Simulation summary

Si0.5Ge0.5(100)(2×1) with one H per dimer atom, etch step (*Ge)(*GeH)(*Si)SiH + HF(g) + HF(g) → (*Ge)(*GeH)(*Si)SiF + HF(g) + H2(g) (HF replacing H, with a second HF as the proton's relay), initial Si site coordination: 1 H at 1.49 Å + 1 Si at 2.36 Å + 2 Ge at 2.40/2.45 Å, A_cell = 1.22 nm² by r²SCAN+rVV10 (remark: not checked against measurements; one random arrangement of the alloy) → total binding energy of the two co-adsorbed molecules before reaction (negative if bound) -0.59 eV, reaction energy at infinite separation of both reactants and products -1.04 eV, reaction energy from the separated reactants to the adsorbed products, before desorption -1.46 eV, energy required to desorb both product molecules into the gas phase 0.42 eV
β-Si3N4(0001) with 6.0 NH2 and 6.0 NH per nm², etch step (*N)2(*NH)GeF + HF(g) + H2O(g) → (*N)2GeF2···*NH2 + H2O(g) (HF adding across the Ge-N back bond (to *NH), with H2O as the proton's relay; Ge in place of the reacting Si atom), 1.50 nm² cell by HSE06-D3(BJ)//r²SCAN+rVV10 with a ωB97M-V cluster correction (remark: not checked against measurements) → total binding energy of the two coadsorbed reactants relative to the free molecules and surface (negative if bound) -1.13 eV, energy of reaction for infinitely separated reactants and products -0.01 eV, reaction energy from separated reactants to adsorbed products -0.62 eV, E_des of the gaseous product 0.62 eV
amorphous SiO2 with 4.1 × 10¹⁴ Si-CH3 groups/cm², etch step (*O)3Si(CH3) + HF(g) + HF(g) → (*O)2SiF(CH3) + *OH + HF(g) (HF breaking the Si-O back bond, with a second HF as the proton's relay), initial d(Si-O) = 1.62, 1.64, 1.67 Å and d(Si-C) = 1.85 Å at the reacting Si, 1.62 Å bond broken, cell area 1.45 nm² by HSE06-D3(BJ)//r²SCAN+rVV10 with a CCSD(T) cluster correction (remark: not checked against measurements; one patch of a glass that a learned potential made; one site of one small amorphous model) → total binding energy of the two coadsorbed reactants relative to the free molecules and surface (negative if bound) -0.76 eV
Si(100)-(2×1), with one H on each dimer atom, etch step (*Si)2(*SiH)SiH + HF(g) + H2O(g) → (*Si)(*SiH)SiHF + *SiH + H2O(g) (HF breaking the Si-Si back bond, with H2O as the proton's relay), 1.18 nm² cell by HSE06-D3(BJ)//r²SCAN+rVV10 (remark: not checked against measurements) → total binding energy of the two co-adsorbed molecules before reaction (negative if bound) -0.68 eV, reaction energy at infinite separation of both reactants and products -0.32 eV, reaction energy from the separated reactants to the adsorbed products, before desorption -0.64 eV, E_des(product) 0.31 eV
H-terminated Ge(110) (one H per surface Ge atom), etch step (*Ge)(*GeH)2GeH + H2O(g) + H2O(g) → (*Ge)(*GeH)2Ge(OH) + H2(g) + H2O(g) (H2O replacing H, with a second H2O as the proton's relay), computational cell spanning 1.36 nm² in the surface plane by HSE06-D3(BJ)//r²SCAN+rVV10 with a ωB97M-V cluster correction (remark: not checked against measurements) → total binding energy of the two coadsorbed reactants relative to the free molecules and surface (negative if bound) -0.45 eV, energy of reaction for infinitely separated reactants and products 0.04 eV, reaction energy from separated reactants to adsorbed products -0.36 eV, energy change on desorption of both gaseous product molecules 0.41 eV
4H-SiC(0001) with one OH bonded to every surface silicon atom, etch step (*C)3Si(OH) + HF(g) + HF(g) → (*C)2SiF(OH) + *CH + HF(g) (HF breaking the Si-C back bond, with a second HF as the proton's relay), computational cell spanning 0.98 nm² in the surface plane by RPBE//r²SCAN+rVV10 (remark: not checked against measurements; on the hexagonally stacked one of this polytype's two terraces) → total binding energy of the two coadsorbed reactants relative to the free molecules and surface (negative if bound) -0.41 eV, energy of reaction for infinitely separated reactants and products 2.38 eV, E(separated products) − E(separated reactants) at the best site found 2.23 eV, reaction energy from separated reactants to adsorbed products 2.23 eV, E_des of the gaseous product 0.15 eV
aminated (001) monoclinic HfO2 covered by 3.8 bridging NH2 and 3.8 bridging OH per square nanometre, etch step *Hf + *NH2 + HF(g) + H2O(g) → *Hf-F + H2O(g) + NH3(g) (HF turning NH2 into NH3, with H2O as the proton's relay), simulation cell with a 1.06 nm² cross-section parallel to the surface by HSE06-D3(BJ)//r²SCAN+rVV10 (remark: not checked against measurements; the surface is metastable, as it has a lower form) → total binding energy of the two co-adsorbed molecules before reaction (negative if bound) -1.04 eV, reaction energy at infinite separation of both reactants and products -0.21 eV, best-site net reaction energy including product desorption, relative to the separated reactants -0.94 eV, reaction energy from the separated reactants to the adsorbed products, before desorption -1.97 eV
fluorinated bixbyite Y2O3(111), with 3.1 bridging F per nm², etch step *YF2 + *O + HF(g) + H2O(g) → *YF2-F + *O-H + H2O(g) (HF splitting its H-F bond over YF2 and O, with H2O as the proton's relay), simulation cell with a 1.94 nm² cross-section parallel to the surface by rev-vdW-DF2//r²SCAN+rVV10 (remark: not checked against measurements) → total binding energy of the two co-adsorbed molecules before reaction (negative if bound) -1.84 eV, reaction energy at infinite separation of both reactants and products -1.47 eV, best-site net reaction energy including product desorption, relative to the separated reactants -1.53 eV, reaction energy from the separated reactants to the adsorbed products, before desorption -2.48 eV, E_des(product) 1.00 eV
GaAs(110), with one OH on each top Ga and one H on each top As, etch step *Ga + *OH + HF(g) + H2O(g) → *Ga-F + H2O(g) + H2O(g) (HF turning OH into H2O, with H2O as the proton's relay), simulation cell with a 1.35 nm² cross-section parallel to the surface by RPBE//r²SCAN+rVV10 (remark: not checked against measurements; the surface is metastable, as it has a lower form) → total binding energy of the two co-adsorbed molecules before reaction (negative if bound) -0.67 eV, reaction energy at infinite separation of both reactants and products -0.20 eV, best-site net reaction energy including product desorption, relative to the separated reactants -0.45 eV, reaction energy from the separated reactants to the adsorbed products, before desorption -0.79 eV
chlorinated α-Al2O3(0001) (terminal Cl: 5.1 nm⁻², bridging OH: 5.1 nm⁻²), etch step *AlCl + *OH + HF(g) + HF(g) → *AlCl-F + HF(g) + H2O(g) (HF turning OH into H2O, with a second HF as the proton's relay), computational cell spanning 1.37 nm² in the surface plane by rev-vdW-DF2//r²SCAN+rVV10 (remark: not checked against measurements) → total binding energy of the two coadsorbed reactants relative to the free molecules and surface (negative if bound) -0.90 eV, energy of reaction for infinitely separated reactants and products -0.13 eV
F/H-terminated AlN(10-10) (one F per surface Al, one H per surface N), etch step *AlF + *N + HF(g) + H2O(g) → *AlF-F + *N-H + H2O(g) (HF splitting its H-F bond over AlF and N, with H2O as the proton's relay), computational cell spanning 0.93 nm² in the surface plane by r²SCAN+rVV10 (remark: not checked against measurements) → total binding energy of the two coadsorbed reactants relative to the free molecules and surface (negative if bound) -1.27 eV, energy of reaction for infinitely separated reactants and products 1.37 eV, E(separated products) − E(separated reactants) at the best site found -0.03 eV, reaction energy from separated reactants to adsorbed products 0.64 eV